amorphous HfO2 with 6.7×10¹⁴ OH/cm², reaction triazole → C2H2N3* + H* (by N-H scission; triazole = 1,2,4-triazole), in-plane cell area 1.19 nm²; ωB97M-V//r2SCAN+rVV10 (remark: r2SCAN+rVV10 missed its lab check on barriers; one patch of a glass that a learned potential made); barrier height measured from the adsorbed state: 0.51 eV; apparent barrier (transition state vs. separated reactants): -1.08 eV
α-quartz SiO2(0001) surface with 9.7 geminal OH groups per nm², etch step (*O)SiCl3 + HF(g) → *OH + SiCl3F(g) (HF breaking the last Si-O back bond; once the site has reacted with 1 HCl), A_cell = 1.44 nm²; HSE06-D3(BJ)//r2SCAN+rVV10 with a ωB97M-V cluster correction (remark: r2SCAN+rVV10 missed its lab check on barriers; a higher saddle may lie on the way); barrier height ΔE‡ above the adsorbed pre-reaction complex: 1.44 eV; E(TS) − E(separated reactants): 1.03 eV; ΔE‡_rev (adsorbed products → TS): 1.94 eV
Si(100)-(2×1), with one H on each dimer atom, reaction Si-H* + Si(nPr)Cl3 → Si-Si(nPr)Cl2* + HCl (ligand exchange on a hydrogen-ended surface), 1.18 nm² cell; ωB97M-V//r2SCAN+rVV10 with a CCSD(T) cluster correction (remark: not checked against measurements); ΔE‡ (from the adsorbed state): 2.03 eV; apparent activation energy (TS relative to the separated reactants): 1.57 eV; ΔE‡_rev (adsorbed products): 1.42 eV; overall energy barrier including desorption (largest rise from any state to a later one): 2.03 eV
clean Ge(001)-(2×1) surface, reaction PH3(g) → PH2* + H* (dissociative adsorption) at neighbouring atoms of two dimers in one row (bare Ge and bare Ge), in-plane supercell area 2.56 nm²; RPBE//r2SCAN+rVV10 (remark: r2SCAN+rVV10 missed its lab check on barriers); ΔE‡ (from the adsorbed state): 0.67 eV; apparent activation energy (TS relative to the separated reactants): 0.27 eV; reverse activation energy: 0.89 eV
amorphous Si3N4 with 4.3×10¹⁴ cm⁻² NH2 and 4.3×10¹⁴ cm⁻² NH, reaction N-H* + SiMe3Cl → N-SiMe3* + HCl (SiMe3Cl = chlorotrimethylsilane), in-plane cell area 1.16 nm²; optB88-vdW//r2SCAN+rVV10 (remark: r2SCAN+rVV10 missed its lab check on barriers; its edge-sharing tetrahedra may be unusually reactive; one patch of a glass that a learned potential made; the slab has a lower form); barrier height measured from the adsorbed state: 0.92 eV; apparent barrier (transition state vs. separated reactants): 0.25 eV
H-covered diamond(001)-2×1, reaction CH3(g) + H* → CH4(g) (abstraction by a radical) at a surface C atom, in-plane supercell area 1.01 nm²; RPBE//r2SCAN+rVV10 (remark: r2SCAN+rVV10 missed its lab check on barriers); ΔE‡ (from the adsorbed state): 0.49 eV; apparent activation energy (TS relative to the separated reactants): 0.54 eV; ΔE‡_rev (adsorbed products): 0.71 eV; overall energy barrier including desorption (largest rise from any state to a later one): 0.54 eV
AlN(0001) with 75% of the surface Al atoms bearing NH2 and 25% bearing NH3, reaction N-H* + hexyne → N-(hexyne·H)* (hexyne = 3-hexyne), in-plane cell area 1.00 nm²; ωB97M-V//r2SCAN+rVV10 (remark: r2SCAN+rVV10 missed its lab check on barriers; a higher saddle may lie on the way; a lower path may exist; the polar slab has an unscreened field); barrier height measured from the adsorbed state: 2.23 eV; apparent barrier (transition state vs. separated reactants): 1.63 eV
non-crystalline Ta2O5 with 4.7 OH groups per square nanometre and Ru(CO)3(tmm·H) grafted onto O by reaction of Ru(tmm)(CO)3 with a surface O-H group, reaction Ru(CO)3(tmm·H)* + H2 → RuH(CO)3(tmm·H)* + H* (with that H on an atom that held the fragment, and then RuC7H8O3 leaves to the gas), in-plane cell area 1.27 nm²; ωB97M-V//r2SCAN+rVV10 (remark: not checked against measurements; one patch of a glass that a learned potential made; the slab has a lower form); barrier height measured from the adsorbed state: 1.11 eV; apparent barrier (transition state vs. separated reactants): 0.73 eV; ΔE_rxn (separated reactants → adsorbed products): -0.94 eV; ΔEr for non-interacting reactants going to non-interacting products: 0.20 eV; by-product desorption energy: 1.15 eV